DFT results

V3InO6 in R3, rhombohedral, FM | PBE | lattice constant a: 6.058 Å | unit-cell edge length c: 21.74 Å | D_calc: 2.621 g/cm³ | average distance from each atom to its closest neighbor: 1.770 Å